Relaxed structures from a DFT study of the etch step *YF2 + *O + HF(g) + HF(g) → *YF2-F + *O-H + HF(g) (HF splitting its H-F bond over YF2 and O, with a second HF as the proton's relay) on fluorinated bixbyite Y2O3(111), with 3.1 bridging F per nm²

They can include metastable forms, forms that only their symmetry keeps from distorting, and reference structures, such as a clean host or a free molecule. Many lattices were held, and may come from another functional. Learned potentials proposed many of the starting structures, and made any amorphous part.

A slab (14 F, 2 H, 66 O and 48 Y atoms), relaxed in r2SCAN+rVV10 with the first 43 atoms held:
130
Lattice="14.9658 0 0 -7.4829 12.9608 0 0 0 25" pbc="T T F"
F 4.047 0.017 6.001
F 12.923 3.493 6
F 5.474 9.456 6.006
F 0.049 6.609 6.212
F -1.782 9.61 6.212
F 1.732 9.696 6.212
O 3.622 6.319 6.573
O -3.82 6.661 6.574
O 0.197 12.935 6.573
O 10.936 0.109 6.799
O 9.258 3.16 6.781
O 2.113 3.43 6.799
O 5.593 3.358 6.781
O 7.597 6.435 6.781
O 9.4 9.412 6.8
Y -1.973 5.538 7.064
Y 3.67 8.479 7.064
Y -1.698 11.896 7.064
Y 3.773 2.04 7.223
Y 7.346 2.067 7.154
Y 11.31 2.242 7.223
Y 9.499 5.325 7.154
Y 5.602 5.561 7.154
Y 7.366 8.671 7.223
Y 0 8.637 7.348
Y 1.765 5.469 7.401
Y -3.626 8.694 7.401
Y 1.86 11.75 7.402
Y 0.272 2.369 7.498
Y -5.563 11.536 7.499
Y 5.291 12.004 7.497
O 1.866 0.789 7.745
O 13.347 1.215 7.743
O 7.237 10.947 7.746
O 5.519 0.789 8.097
O 11.52 4.381 8.097
O -0.263 4.499 8.07
O 5.409 7.783 8.095
O 3.713 10.479 8.072
O -3.451 10.934 8.072
O -1.658 7.551 8.281
O 1.77 7.746 8.28
O -0.112 10.617 8.281
O 7.569 2.33 9.306
O 5.667 5.222 9.316
O 9.161 5.399 9.296
O 11.027 1.946 9.462
O 3.647 2.427 9.478
O 7.758 8.588 9.457
O 2.04 5.142 9.632
O -4.028 8.613 9.609
O 1.996 12.163 9.618
O 0.247 2.133 9.726
O -5.748 11.669 9.724
O 5.501 12.102 9.717
Y 2.111 0.94 10.103
Y 13.087 1.364 10.096
Y 7.232 10.656 10.1
Y 5.633 1.358 10.193
Y 10.98 4.211 10.187
Y 5.811 7.403 10.196
Y 0.001 4.319 10.303
Y -3.732 10.768 10.272
Y 3.733 10.81 10.3
Y 7.466 4.329 10.365
Y 9.334 7.307 10.443
Y 9.137 1.238 10.466
Y 3.957 4.415 10.528
Y 1.872 7.287 10.515
Y -2.096 7.68 10.517
Y 0.238 10.955 10.508
O -0.23 6.474 10.891
O 1.976 9.528 10.867
O -1.734 9.913 10.881
O 12.928 3.481 10.984
O 5.473 9.458 11.002
O -3.451 12.955 10.966
O 7.194 0.073 11.18
O 11.315 6.212 11.171
O 3.917 6.662 11.208
O 7.412 6.359 11.339
O 5.779 3.232 11.43
O 9.266 3.407 11.385
O 13.175 0.873 12.321
O 7.61 10.996 12.328
O 1.694 1.107 12.385
O 0.252 4.096 12.524
O 9.464 7.868 12.536
O -4.031 10.63 12.5
O 3.76 11.14 12.522
O 9.529 0.864 12.564
O 3.432 4.188 12.662
O 1.626 7.504 12.795
O 0.216 10.673 12.845
O -1.829 7.828 12.85
Y -0.199 6.24 13.148
Y 2.174 9.641 13.11
Y -1.92 10.02 13.114
Y -3.896 12.781 13.11
Y -1.793 3.165 13.196
Y 5.613 9.861 13.211
Y 14.95 0.008 13.26
Y 3.628 6.426 13.445
Y -3.739 6.606 13.404
Y 0.088 12.943 13.411
Y 9.348 3.082 13.541
Y 7.675 6.621 13.493
Y 11.289 0.158 13.561
Y 5.476 3.463 13.618
Y 9.173 9.72 13.56
Y 1.851 3.137 13.679
O 5.755 5.607 13.705
O -2.085 5.21 13.809
O 4.006 8.562 13.837
O -1.958 12.165 13.812
O 7.335 2.233 13.937
O 9.404 5.291 13.884
O 11.337 2.315 14.064
O 7.292 8.71 14.068
O 3.872 1.822 14.188
F -0.145 2.008 14.395
F 1.675 5.409 14.43
F 5.746 11.905 14.406
F -5.692 11.97 14.398
F -3.957 8.695 14.579
F 1.996 12.077 14.592
H 3.936 1.711 15.145
F 4.227 4.211 15.552
H 3.26 3.727 15.836
F 2.243 3.149 15.899

A slab (14 F, 2 H, 66 O and 48 Y atoms), relaxed in r2SCAN+rVV10 with the first 43 atoms held:
130
Lattice="14.9658 0 0 -7.4829 12.9608 0 0 0 25" pbc="T T F"
F 4.047 0.017 6.001
F 12.923 3.493 6
F 5.474 9.456 6.006
F 0.049 6.609 6.212
F -1.782 9.61 6.212
F 1.732 9.696 6.212
O 3.622 6.319 6.573
O -3.82 6.661 6.574
O 0.197 12.935 6.573
O 10.936 0.109 6.799
O 9.258 3.16 6.781
O 2.113 3.43 6.799
O 5.593 3.358 6.781
O 7.597 6.435 6.781
O 9.4 9.412 6.8
Y -1.973 5.538 7.064
Y 3.67 8.479 7.064
Y -1.698 11.896 7.064
Y 3.773 2.04 7.223
Y 7.346 2.067 7.154
Y 11.31 2.242 7.223
Y 9.499 5.325 7.154
Y 5.602 5.561 7.154
Y 7.366 8.671 7.223
Y 0 8.637 7.348
Y 1.765 5.469 7.401
Y -3.626 8.694 7.401
Y 1.86 11.75 7.402
Y 0.272 2.369 7.498
Y -5.563 11.536 7.499
Y 5.291 12.004 7.497
O 1.866 0.789 7.745
O 13.347 1.215 7.743
O 7.237 10.947 7.746
O 5.519 0.789 8.097
O 11.52 4.381 8.097
O -0.263 4.499 8.07
O 5.409 7.783 8.095
O 3.713 10.479 8.072
O -3.451 10.934 8.072
O -1.658 7.551 8.281
O 1.77 7.746 8.28
O -0.112 10.617 8.281
O 7.569 2.33 9.306
O 5.666 5.222 9.317
O 9.161 5.399 9.297
O 11.027 1.946 9.461
O 3.647 2.428 9.479
O 7.758 8.588 9.457
O 2.04 5.143 9.633
O -4.029 8.612 9.609
O 1.996 12.163 9.617
O 0.247 2.134 9.725
O -5.748 11.669 9.724
O 5.502 12.103 9.716
Y 2.111 0.94 10.103
Y 13.088 1.364 10.096
Y 7.232 10.656 10.1
Y 5.633 1.359 10.193
Y 10.98 4.21 10.187
Y 5.812 7.404 10.195
Y 0.003 4.319 10.304
Y -3.732 10.767 10.271
Y 3.734 10.81 10.299
Y 7.466 4.328 10.365
Y 9.333 7.306 10.444
Y 9.137 1.237 10.466
Y 3.957 4.415 10.531
Y 1.871 7.29 10.514
Y -2.097 7.68 10.517
Y 0.238 10.956 10.506
O -0.231 6.474 10.892
O 1.977 9.53 10.867
O -1.734 9.912 10.88
O 12.929 3.481 10.984
O 5.473 9.459 11.001
O -3.451 12.953 10.965
O 7.195 0.074 11.179
O 11.314 6.212 11.171
O 3.916 6.665 11.206
O 7.41 6.357 11.342
O 5.779 3.233 11.432
O 9.266 3.407 11.384
O 13.176 0.874 12.322
O 7.609 10.996 12.327
O 1.693 1.107 12.384
O 0.255 4.098 12.527
O 9.462 7.867 12.537
O -4.03 10.628 12.5
O 3.762 11.143 12.519
O 9.53 0.863 12.564
O 3.436 4.192 12.67
O 1.624 7.508 12.795
O 0.215 10.674 12.843
O -1.83 7.827 12.851
Y -0.199 6.242 13.148
Y 2.174 9.647 13.111
Y -1.919 10.02 13.113
Y -3.896 12.779 13.107
Y -1.792 3.165 13.197
Y 5.614 9.864 13.21
Y 14.952 0.009 13.261
Y 3.627 6.435 13.439
Y -3.74 6.606 13.404
Y 0.088 12.943 13.41
Y 9.35 3.082 13.541
Y 7.672 6.621 13.496
Y 11.291 0.158 13.561
Y 5.479 3.462 13.624
Y 9.173 9.719 13.56
Y 1.854 3.14 13.683
O 5.749 5.61 13.718
O -2.085 5.211 13.809
O 4.005 8.568 13.835
O -1.957 12.164 13.811
O 7.338 2.232 13.934
O 9.402 5.291 13.886
O 11.338 2.315 14.066
O 7.291 8.711 14.068
O 3.873 1.819 14.178
F -0.143 2.01 14.396
F 1.685 5.411 14.433
F 5.745 11.906 14.407
F -5.691 11.968 14.397
F -3.96 8.69 14.582
F 1.999 12.066 14.588
H 3.948 1.708 15.135
F 4.28 4.135 15.603
F 2.253 3.139 15.9
H 3.295 3.685 15.858
